DFT results

rev-vdW-DF2//r²SCAN+rVV10 predicts that the reaction Br(g) → Br(surface) on initially bare Si0.5Ge0.5(100), with buckled dimers (p(2×2)), after adsorbing 4.9 Br per nm² (1.23 nm² surface cell) (remark: r2SCAN+rVV10 missed its lab check on metals; one random arrangement of the alloy) has a cumulative average reaction energy up to this coverage, starting from zero of -3.21 eV.
HSE06 on r²SCAN geometries gives an O atom (bonded to 1 In, 2 Ga and 1 Zn; 3.49 Å from the defect) at interstitial H (charge -1; as H on metal; nearest metals Zn at 1.6 Å, In at 2.0 Å, Zn at 2.5 Å, Zn at 2.5 Å and Ga at 3.0 Å) in amorphous form of InGaZnO4 (remark: such values missed their lab check; a learned potential made the glass; usually not the lowest form at this charge) a C_Q(¹⁷O) of -3.52 MHz.
LDA predicts that wurtzite AlN with Ca on 12.5% of the cation sites and Hf on 12.5% of the cation sites (stress-free, one quasi-random Al36Ca6Hf6N48 cell, uniform polarization reversal through the layered hexagonal structure) (remark: not checked against measurements) has a polarization switching barrier of 123.7 meV per formula unit, a ΔE between final and initial polarization states, E_final − E_initial, with dopants kept on their original sites of -10.3 meV per formula unit and a spontaneous polarization P_s (half the switched charge along c) of 116.3 μC cm⁻².
GGA-PBEsol predicts that the (-121) twin boundary in monoclinic HfO2 (remark: not checked against measurements) has a grain-boundary energy, γ_GB of 1.530 J/m^2.
LC-ωPBE-D3(BJ)/SMD//B3LYP-D4 with no outer waters gives the conversion of singlet octahedral [TiCl5(H2O)]⁻ to singlet trigonal bipyramidal [TiCl5]⁻ in aqueous solution (equation balanced using liquid H2O) (remark: not checked against measurements) a standard free energy change ΔG° at 25 °C of 16.2 kJ mol⁻¹.
LAK on r²SCAN geometries predicts that an O atom (bonded to 4 Zn; 3.42 Å from the defect) at an O vacancy (charge +2; the missing O was bonded to 1 In, 1 Ga and 2 Zn; nearest metals Zn at 1.7 Å, Zn at 2.1 Å, Ga at 2.3 Å, In at 2.7 Å and Zn at 3.1 Å) in a-In–Ga–Zn–O with cation ratio In:Ga:Zn = 1:1:4 (remark: such values missed their lab check; a learned potential made the glass) has a C_Q(¹⁷O) of 2.39 MHz.
r²SCAN+rVV10 predicts that monoclinic (P21/c) HfO2 with Si on 6.25% of the cation sites (clamped to the polar phase's (001) plane at 0% biaxial strain, in its own lowest orientation, one quasi-random Hf30Si2O64 cell) (remark: not checked against measurements) has a calculated band-gap energy (counting any defect levels) of 4.72 eV.
r²SCAN-D4//ωB97X-D3(BJ) gives electron-impact ion-pair formation from gas-phase GaF2Cl giving GaFCl⁺ and F⁻ (remark: not checked against measurements) a 0 K thermochemical threshold energy of 10.56 eV.
harmonic transition-state theory on RPBE//rev-vdW-DF2 predicts that the reaction TiCpCl3* + H* → TiCl3* + CpH* on Si-terminated C49-TiSi2(021) (axes a < c < b) (remark: only an estimate, as no saddle converged) has a log10 of the forward rate constant in s⁻¹ at 200 °C, per site at unit coverages of -2.1, a log10 of the forward rate constant in s⁻¹ at 300 °C, per site at unit coverages of 0.6 and a log10 of the forward rate constant in s⁻¹ at 400 °C, per site at unit coverages of 2.4.
CCSD(T)//ωB97X-D3(BJ) predicts that gaseous ZrH3Cl (name: chlorotrihydridozirconium) (remark: not checked against measurements) has a vertical ionization energy of 11.07 eV, an adiabatic IE with rearrangement upon ionization of 8.35 eV, a VEA of 0.80 eV, an adiabatic electron affinity EA_ad of 1.15 eV and a vertical electron detachment energy of the anion of 1.39 eV.
r²SCAN+rVV10 gives atomic H adsorbed on bare Cu(110) (coverage 0.93 per nm²) (remark: this method missed its lab check) a binding energy to the surface (negative if bound) of -2.65 eV and an E_ad referenced to 0.5 H2 of -0.31 eV.
HSE06-D3(BJ)//r²SCAN+rVV10 with a CCSD(T) cluster correction gives the reaction SiH2I2(g) → SiH2I* + I* (dissociative adsorption) at two bonded surface atoms (bare Si and bare Si) on H-covered Si(110) surface, apart from the reacting sites (1.25 nm² surface cell) (remark: not checked against measurements) an adsorption energy before reaction, E(adsorbed) − E(separated) of -0.72 eV and an energy of the product relative to the separated reactants of -2.90 eV.
RPBE//rev-vdW-DF2 predicts that the reaction Al(hfac)(CH3)* → Al(hfac)* + CH3* on Ru(0001) (hfac: hexafluoroacetylacetonate) (remark: this method puts whole depositions too far uphill) has a ΔE_rxn (species adsorbed separately) of 0.54 eV.
transition-state theory on r²SCAN+rVV10 predicts that the reaction [CH3O3S]* + Mo(CO)6 → [CH3O3S]Mo(CO)5* + CO at a full inhibitor layer of methanesulfonic acid (bound by MeSO3H + OH* → CH3SO3* + H2O; 3.4 per nm²), less one molecule per cell, on amorphous SiO2 with 4.1 OH per 100 Å² of surface (1.45 nm² slab cell, gas phase at 10 Pa) (remark: not checked against measurements; one patch of a glass that a learned potential made; the slab has a lower form; with estimated vibrations) has a log10 of the forward prefactor in s⁻¹ at 250 °C, with the adsorbed state as the initial state of 13.2 and a log10 of the surface reaction rate constant relative to the adsorbed state, k in s⁻¹, T = 250 °C of -2.4.
r²SCAN predicts that lanthanum at the aluminum position (LaAl) in YAG (YAG) (at the 16a Wyckoff position with 6 O nearest neighbours, average distance 1.92 Å) has a d_min(La–O), q = +1 of 2.28 angstrom, an off-center displacement of La (charge state +1) of 0.19 angstrom, a d_min(La–O), q = 0 of 2.31 angstrom and an off-center displacement of La (charge state 0) of 0.00 angstrom.
GGA-PBEsol predicts that interstitial boron at the coincidence boundary between RuAl(110) and the Si-terminated (111) surface of 3C-SiC (1 solute per 1.64 nm², 13:20 surface unit cell match, twist angle 16.1°, SiC strain 0.8% and -1.3%) (remark: the same calculation in r2SCAN missed its lab check; an idealized interface, with no sites tried inside the SiC; a lower, rearranged form isn't counted; includes a transfer of charge that parted faces wouldn't have) has a ΔW_sep per solute atom (Rice-Wang), solute on the SiC fracture surface, negative for embrittlement of -0.20 eV.
r²SCAN+rVV10//rev-vdW-DF2 gives the reaction Rh(MeCp)(chd)* + O* → Rh(cyclo[C(CH2)CHCHCHCH])(chd)* + OH* on Rh(111) (chd: 1,3-cyclohexadiene) (remark: this method puts whole depositions too far uphill; the slab's lower magnetic state isn't used) a ΔE_rxn (species adsorbed separately) of -2.26 eV.
B2GP-PLYP-D3(BJ)//ωB97X-D3(BJ) predicts that gaseous ZrBr4 (name: zirconium tetrabromide) (remark: not checked against measurements) has an adiabatic ionisation potential (AIP) of 10.35 eV, a VEA of 1.20 eV, an adiabatic electron affinity EA_ad of 1.67 eV and a vertical electron detachment energy of the anion of 2.06 eV.
HSE06-D3(BJ) on r²SCAN+rVV10 geometries gives R-stacked bilayer WSe2 halfway between the AbA BcB and AbA CaC stackings (-2% in-plane biaxial strain, sites labeled bottom to top, uppercase for anions and lowercase for cations) (remark: not checked against measurements; sensitive to the layer spacing, which this method didn't relax) an E − E(AbA BcB) of 28.65 meV per unit cell.
scalar-relativistic Hartree-Fock predicts that the Mo–Ru pair (neutral atoms, isolated) (lowest electronic state found, relative to the separated-atom limit) (remark: not checked against measurements) has an energy relative to the separated atoms at R = 0.3 Å of 10930.4 eV, an energy relative to the separated atoms at R = 0.35 Å of 7483.0 eV, an energy relative to the separated atoms at R = 0.4 Å of 5250.0 eV, an energy relative to the separated atoms at R = 0.45 Å of 3690.0 eV, an energy relative to the separated atoms at R = 0.5 Å of 2675.0 eV and an energy relative to the separated atoms at R = 0.6 Å of 1518.9 eV.
harmonic transition-state theory on r²SCAN+rVV10//rev-vdW-DF2 predicts that the formation of MoO(NH2)Cl* and Cl* from MoO(NH2)Cl2* on the Mo/N-terminated β-Mo2N(001) slab (remark: the same calculation in rev-vdW-DF2 missed its lab check on barriers; the program warned about an electronic state) has a log10 k_fwd (s⁻¹) at 200 °C of 7.2, a log10 k_fwd (s⁻¹) at 300 °C of 8.2, a log10 k_fwd (s⁻¹) at 400 °C of 9.0 and a log10 of the reverse rate constant in s⁻¹ at 300 °C, per site at unit coverages of 9.2.
DD-PBE0 on HSE06 geometries predicts that silver at the zinc position (AgZn) in wurtzite zinc oxide in P63mc, hexagonal (charge 0, spin 1/2, about C3v symmetry, nucleus: Zn with 4 O at 1.96 to 2.00 Å, 3.26 Å from the atom with the most spin, mean of 3 alike) (remark: the isotropic part lacks core polarization) has an a_iso(⁶⁷Zn) of -6.54 MHz and a ⁶⁷Zn dipolar hyperfine coupling T (A∥ = a_iso + 2T) of -0.67 MHz.
ωB97M-V/SMD//B3LYP-D4 predicts that the aqueous cleavage of the Hf-O bond of Hf(OH)3-OTi(OH)3 (a cluster model of doped or mixed HfO2) by H2O2 (keeping its O-O bond) (alternative path (not the lowest found) with the incoming ligand adding to the metal first, 3 extra explicit waters, 1 M etchant) (remark: this method missed its lab check; the metal has fewer neighbors than in many solids, so may react far more easily than its film; the metal may hold too few waters; ωB97M-V's barriers on metals are below measured ones; forms with a further bridge, which can be much lower, were left out) has a Gibbs free energy of activation ΔG‡ at 25 °C for the greatest climb from the reactants or any previously reached minimum of 77.3 kJ mol⁻¹.
LDA on rescaled PBEsol geometries predicts that a (112) slab of nickel disilicide (NiSi2) (fluorite structure, unreconstructed, terrace ending in a whole Si-Ni-Si layer, vicinal to (111), lowest-energy edge termination in PBEsol at midway chemical potentials, whose least coordinated atom is Si with 5 neighbours, stoichiometric) (remark: not checked against measurements) has a surface formation energy of 1.59 J/m^2.